Within DFT-r2SCAN, Y2Rh5B2Sb (space group P4/mbm) is found to have a plasma frequency of 3.59 eV, a rms Fermi velocity of 5.09 ×10⁵ m/s, a resistivity times mean free path of 22.0 ×10⁻¹⁶ Ω m², a lowest plasma frequency of 1.89 eV, a highest plasma frequency of 5.61 eV and a resistivity times mean free path along best axis of 9.76 ×10⁻¹⁶ Ω m².

Within r2SCAN+rVV10, C24H12F8I2N6O2 (space group P-1) is found to have a formation energy of -0.23 eV/atom.

Within r2SCAN+rVV10, TaNi2TeSe (space group Pnma) is found to have a unscreened plasma energy of free electrons of 2.83 eV, a least unscreened plasma energy over polarisations of 0.59 eV, a lowest plasmon of 19.54 eV, a sunlight absorbed by an opaque piece of 54 %, a daylight through a 10 nm film of 31 % and a width of hyperbolic range of 0.13 eV.

TlNi(CO3)2 (space group R-3) was studied in r2SCAN+U, where its electron density of states mass equals 4.5 m_e, its effective density of conduction states at 300 K equals 2.4e+20 per cm³, its distance to the next conduction band of its spin equals 2.67 eV, its hole mass equals 6.3 m_e, its hole density of states mass equals 6.6 m_e and its effective density of valence states at 300 K equals 4.2e+20 per cm³.

Ti2AlN MAX phase was studied in DFT-r2SCAN, where its states at the Fermi level per eV per atom of its element (Ti 3d) equals 0.78, its states at the Fermi level per eV per atom of its element (Al 3p) equals 0.14 and its states at the Fermi level per eV per atom of its element (N 2p) equals 0.042.

Within DFT-r2SCAN, Gd2Nb3Ge4 (space group Pnma) is found to have a formation energy of -0.78 eV/atom.

Within DFT-HSE06, CH3ON5 (space group Cc) is found to have a calculated band gap of 4.50 eV.

Ti3FeC (space group Cmcm) was studied in DFT-r2SCAN, where its magnetic moment equals 0.00 μB/atom.

Within DFT-r2SCAN, Sr2EuSbO6 (space group R-3) is found to have a nearest neighbours (Sb–O) of 1.99 Å, a nearest neighbours (Eu–O) of 2.28 Å and a nearest neighbours (Sr–O) of 2.52 Å.

KLiIrBr6 (space group P-31c) was studied in r2SCAN+rVV10, where its magnetisation equals 0.043 T and its spin polarisation at Fermi level equals -99 %.

CuNi3Pd2Te8 (space group R3m) was studied in DFT-HSE06, where its calculated band gap equals 0.00 eV.

HfTaGa (space group Fmmm) was studied in DFT-r2SCAN, where its calculated band gap equals 0.00 eV.

SrCoPoO5 (space group C2/c) was studied in r2SCAN+U, where its quadrupole coupling size (Co) equals 46.5 MHz, its highest NQR line (Co) equals 9.92 MHz, its field gradient Vzz (Po) equals 24.1 ×10²¹ V/m² and its field gradient's asymmetry (Po) equals 0.27.

C7H8MnN4O3 (space group P-1) was studied in r2SCAN+rVV10, where its bulk over shear modulus equals 2.04, its longitudinal sound speed equals 5.01 km/s, its transverse sound speed equals 2.73 km/s, its mean sound speed equals 3.04 km/s, its Debye temperature equals 431 K and its minimum lattice thermal conductivity equals 1.3 W/(m K).

Within DFT-r2SCAN, K4ThMo4O16 (space group I4_1/a) is found to have a hole mass (in the ab plane) of 22 m_e and a hole mass (along c) of 35 m_e.

CsTlZnBr4 (space group P21/m) was studied in r2SCAN+rVV10, where its mean Bader basin volume (Cs) equals 39.0 Å³, its mean Bader basin volume (Tl) equals 31.2 Å³, its mean Bader basin volume (Zn) equals 13.0 Å³ and its mean Bader basin volume (Br) equals 38.4 Å³.

TlBSe4 (space group C2/c) was studied in r2SCAN+rVV10, where its volume equals 26.1 Å³/atom.

MgFeIr4Ga2 (space group P4/mmm) was studied in DFT-r2SCAN (remark: metallic, and in good metals electrons carry most of the heat), where its bulk over shear modulus equals 2.04, its longitudinal sound speed equals 5.07 km/s, its transverse sound speed equals 2.76 km/s, its mean sound speed equals 3.08 km/s, its Debye temperature equals 382 K and its minimum lattice thermal conductivity equals 1.0 W/(m K).

MnAg2Zn4 (space group Cmmm) was studied in DFT-r2SCAN, where its colour CIELAB (L*) equals 84, its colour CIELAB (a*) equals 3, its colour CIELAB (b*) equals -4 and its colour CIELAB (C*) equals 5.

Within DFT-r2SCAN, Mg2Rh5GeSi2 (space group P4/mbm) is found to have an interband ε2 (0.5 eV) of 46, an interband ε2 (0.75 eV) of 41, an interband ε2 (1 eV) of 33, an interband ε2 (1.25 eV) of 28, an interband ε2 (1.5 eV) of 21 and an interband ε2 (2 eV) of 16.

SrNF (space group C2/m) was studied in DFT-r2SCAN, where its hole mass (along b) equals 0.83 m_e and its hole mass (along a) equals 2.2 m_e.

Within DFT-r2SCAN, Sc2TaNbGe2 (space group P-4m2) is found to have a formation energy of -0.69 eV/atom.

Within r2SCAN + spin-orbit coupling, C21H14O2Se (space group P1) is found to have a valence spin splitting of 5 meV and a conduction spin splitting of 0.00 meV.

Within r2SCAN+U, Co3Mn3Ti2O16 (space group Cm) is found to have a mean Bader basin volume (Co) of 6.7 Å³, a mean Bader basin volume (Mn) of 6.6 Å³, a mean Bader basin volume (Ti) of 7.0 Å³ and a mean Bader basin volume (O) of 11.9 Å³.